Within r2SCAN+rVV10, orthorhombic ordered K0.5Na2.5As (No. 71) is found to have a density ρ of 2.07 g/cc, a formation energy ΔEcp relative to the most competing phases of 66 meV/atom and an atomization energy per atom of 2.06 eV per atom. Within r2SCAN+rVV10, monoclinic Ag4CdHf2OF12 (No. 12) is found to have a density ρ of 6.82 g/cc, a formation energy ΔEcp relative to the most competing phases of 67 meV/atom and an atomization energy per atom of 4.70 eV per atom. wittichenite BiCu3S3 was studied in r2SCAN, where its density ρ equals 6.12 g/cc, its formation energy ΔEcp relative to the most competing phases equals 12 meV/atom and its atomization energy per atom equals 3.55 eV per atom. In experiments on it, the density is 6.19 g/cm³ (wittichenite, synthetic). orthorhombic RbAsSeS5 (No. 31) was studied in r2SCAN+rVV10, where its density ρ equals 2.93 g/cc, its formation energy ΔEcp relative to the most competing phases equals 58 meV/atom and its atomization energy per atom equals 3.09 eV per atom. Within r2SCAN, Ba3Cu4Si2 (P-62m) is found to have a density ρ of 5.30 g/cc, an atomization energy per atom of 3.65 eV per atom and a D(EF) of 0.349 per eV per atom. orthorhombic Be2PoTe (No. 33) was studied in r2SCAN, where its density ρ equals 6.16 g/cc, its formation energy ΔEcp relative to the most competing phases equals 8 meV/atom and its atomization energy per atom equals 3.30 eV per atom. Within r2SCAN, orthorhombic Cd3SeS2 (No. 71) is found to have a density ρ of 6.28 g/cc, a formation energy ΔEcp relative to the most competing phases of 95 meV/atom and an atomization energy per atom of 2.64 eV per atom. Within r2SCAN, tetragonal BaSrRu4As4 (No. 123) is found to have a density ρ of 7.46 g/cc, a formation energy ΔEcp relative to the most competing phases of 1 meV/atom, an atomization energy per atom of 4.84 eV per atom and a D(EF) of 0.33 per eV per atom. Sn3O2Br2 (C2/m) was studied in r2SCAN+rVV10, where its density ρ equals 5.39 g/cc, its formation energy ΔEcp relative to the most competing phases equals 53 meV/atom and its atomization energy per atom equals 3.86 eV per atom. Within r2SCAN, Sm2Os3Zn (P63/mmc) is found to have a density ρ of 14.08 g/cc, a formation energy ΔEcp relative to the most competing phases of 52 meV/atom and a D(EF) of 0.73 per eV per atom. orthorhombic Rb4LiCuAl2P4 (No. 25) was studied in r2SCAN+rVV10, where its density ρ equals 3.15 g/cc and its atomization energy per atom equals 3.10 eV per atom. tetragonal YCo2P2 (No. 139) was studied in r2SCAN, where its density ρ equals 6.49 g/cc, its formation energy ΔEcp relative to the most competing phases equals -2 meV/atom, its atomization energy per atom equals 5.10 eV per atom and its D(EF) equals 0.29 per eV per atom.